Simulation summary

Q: What does PBEsol ΔSCF on r2SCAN+rVV10 geometries give for a surface Zn atom (bonded to 3 O; 0.3 Å below the surface's top heavy atom; one of 8 alike) of ZnO(10-10) (wurtzite, clean surface)?
A: The Zn 2p3/2 BE shift from the substrate signal is 0.78 eV.

Q: What does HSE06 ΔSCF on r2SCAN+rVV10 geometries give for a surface Zn atom (bonded to 4 O, and to O of the adsorbate; 2.4 Å below the adsorbate-free surface's top heavy atom) beside the adsorbed product of the step O-AlCl2* + H2O → O-AlCl(OH)* + HCl (earlier: AlCl3 monomer binds at O-H and loses Cl as HCl) on amorphous InGaZnO4 surface with OH at an areal density of 6.9 nm⁻² (coverage 0.86 per nm²) (remark: its lab check passed, but had no case like this; one small patch, and a learned potential made the glass; the surface is metastable, as it has a lower form; the product may have lower forms)?
A: The Zn 2p3/2 BE shift from the substrate signal is -0.12 eV.